DFT results

| formula | case | functional | remark | result |
|---|---|---|---|---|
| TiO2:Sc (anatase, 3 Sc_Ti and 1 Sc_int in 12 formula units) | lowest in energy of the arrangements tried, cell shape and volume relaxed, space group P1, parent anatase cell axes with a ≤ b | LDA | the same calculation in r2SCAN+rVV10 missed its lab check; the cell is polar, so this may be a frozen ferroelectric's response | ω_soft (E ∥ a) 106 cm^-1; soft-mode frequency along the b axis 32 cm^-1; soft-mode frequency along the c axis 331 cm^-1; fractional soft-mode contribution to ε_ion along a 0.12; soft-mode share of the b-axis lattice permittivity 0.88; ratio of the soft-mode dielectric strength to the ionic permittivity along c 0.11 |
| the gas-phase dissociative electron attachment e⁻ + HCOCl → CHCl⁻ + O | - | CCSD(T)//ωB97X-D3(BJ) | not checked against measurements | thermochemical onset at 0 K 6.47 eV |